DFT results

crystal  case  functional  remark  segregation energy from its most stable site in bulk Ru (negative if bound) [eV]
interstitially dissolved C at the 53° asymmetric (12 -10 -2 3)/(-4 -6 10 13) grain boundary of hcp Ru  site at rank 3 of 123 in descending stability according to a machine-learned interatomic potential, solute atoms per area 0.77 nm⁻²  r2SCAN meta-GGA  not checked against measurements  -1.38